formula  symmetry  system  functional  remark  result  measured
IrAl3  P-6m2, no. 187  -  PBE  -  atomic volume 15.5 A^3/atom  -
ordered AlP0.5Sb0.5  P3m1, no. 156  -  PBEsol  -  computed bandgap energy 0.15 eV  -
Au8In3Bi  P-6m2, no. 187  -  WC  doubtful  density of states within about 0.4 eV of the Fermi energy 0.346 states/eV per atom  -
KScSTe  R3m, no. 160  -1.5% uniaxial strain along [11-20]  PBE  -  atomic volume 27.6 A^3/atom  -
Ni  Fm-3m  -  MEAM (force field)  -  bulk modulus B_0 188 GPa  bulk modulus 180 GPa (fcc)
Ga2InN3  R3, no. 146  -0.8% uniaxial strain along [0001]  PBEsol  -  m_h* (harmonic average over directions) 0.291 m0; energy difference ΔE with respect to the unstrained lattice 0.723 meV atom⁻¹; tension-positive uniaxial stress -2.167 GPa  -
PbCd2F6  I4/mmm, no. 139  +3% biaxial strain in the (001) plane  PBEsol  -  computed direct band gap 2.962 eV  -
Cu12Sn2SiGe  Fmm2  -3% biaxial strain in the (010) plane, other dimensions held  PW91  -  density of states within about 0.4 eV of the Fermi energy 0.244 states/eV per atom  -
Li2PtOsO6  R-3  -3% biaxial strain in the (0001) plane  PBE  -  density of states within about 0.2 eV of the Fermi energy 0.409 states/eV per atom; average in-plane normal stress (+ tensile, − compressive) -6.870 GPa  -
GeTe  -  sheet  PBE  -  mean nearest-neighbor separation 2.731 Å; thickness t measured between outermost atomic centres 3.040 Å; cell length a 4.231 Å; length of lattice vector b 4.361 Å; Te-site bond length averaged over the 3 nearest neighbours 2.826 Å  -
Fe3NiO  Pm-3m, no. 221  -  PBEsol  -  enthalpy of formation -0.21 eV/atom  -
NiAs-type TiAs  -  -0.8% biaxial strain in the (0001) plane  PBEsol  -  lattice strain perpendicular to the (0001) planes 0.910 %  -